compound	space group	system	functional	nearest-neighbor distance of Hg at the dislocation core, charge state 0 [Å]	Loewdin partial charge of the mercury atom at the dislocation core, for overall defect charge 0 [e]	separation between the most favourable binding site and the centre of the dislocation core in charge state 0 [Å]	excess Voronoi cell volume in the defect-free core at its preferred segregation site (charge state 0) [%]
ZnO	P6_3mc	Hg_Zn at a perfect a-type screw dislocation in the basal plane, Burgers vector 1/3⟨11-20⟩, line along ⟨11-20⟩, core structure: shuffle set, in the middle of a six-membered ring, one defect per 12.9 Å of line	DFT (r2SCAN)	2.23	1.25	1.3	-0.4